Calculations on SrMgHfTiO6 (space group F-43m, No. 216) with MACE-MPA-0+D3(BJ) (machine-learned potential) yield a ΔEf of -3.12 eV per atom.

With SevenNet-0 (machine-learned potential), we obtain for W2MoN3 (space group Imm2, No. 44) (biaxially strained by +2.4% in the (001) plane) an energy difference ΔE with respect to the unstrained lattice of 18.41 meV atom⁻¹ and an avg. in-plane stress (+ = tension) of 11.21 GPa.

With r²SCAN+D3(BJ), we obtain for GaAl6N7 (space group R3m, No. 160) (biaxially strained by +3% in the (0001) plane) (remark: doubtful) an average electron effective mass of 0.39 m0.

With r2SCAN meta-GGA, we obtain for Pb3Si5 (space group Pmm2, No. 25) (+2% biaxial strain in (001), no Poisson relaxation) a calculated band gap of 0.00 eV.

Calculations on Ti2AlN3 (space group P63mc) with DFT (PBE) yield a ΔEf of -1.27 eV per atom.

Calculations on Cd2PbP2 (space group P-4m2, No. 115) with SCAN (remark: doubtful: it includes the strain energy of another functional's geometry) yield a ΔEf of 0.15 eV per atom.

In experiments on unstrained TiN (rock-salt (B1), Fm-3m), the band gap is 0 eV (a metal, no gap). With vdW-DF-C09, we obtain for TiN (titanium mononitride) (space group P63/mmc, No. 194) (at the lattice parameters of ZrN) a calculated band gap of 0.00 eV.

When Ge (Fd-3m) is measured, the Young's modulus is 131.6 GPa (isotropic aggregate from single-crystal elastic data). When Ge (cubic, Fd-3m) is measured, the shear modulus is 53.82 GPa (298 K). Calculations on Ge (germanium) (space group P43212, No. 96) with GFN1-xTB (tight binding) yield a VRH shear modulus G of 37.95 GPa, an isotropic Young's modulus in the Voigt–Reuss–Hill (VRH) scheme of 93.66 GPa, an elastic stiffness c11 of 134.0 GPa, an elastic stiffness c12 of 35.02 GPa and an elastic stiffness c13 of 32.44 GPa.

With r2SCAN meta-GGA, we obtain for Nb2CN (space group Pmc21) (at 4.5 GPa) a lattice parameter a of 3.271 Å, a length of lattice vector b of 5.600 Å, a unit-cell edge length c of 5.819 Å, a volumetric mass density of 6.600 g/cm^3 and an avg. NN distance rNN of 2.026 Å.

With DFT (PBE), we obtain for BaPbZr2O6 (space group Pm, No. 6) an average electron effective mass of 0.71 m0.

Calculations on Ca2HfZrO6 (space group Fm-3m, No. 225) with DFT (PBEsol) yield a calculated direct gap Eg,dir of 3.461 eV.

With r2SCAN meta-GGA, we obtain for SrSnPb2 (space group P4/mmm, No. 123) (pressurized to 1.5 GPa) a lattice parameter a of 4.906 Å, a unit-cell edge length c of 4.894 Å, a volumetric mass density of 8.751 g/cm^3, an avg. NN distance rNN of 3.465 Å, a shortest Pb–X distance (X in the first shell) of 3.465 Å and a distance from lead to the furthest atom in its first coordination sphere of 3.469 Å.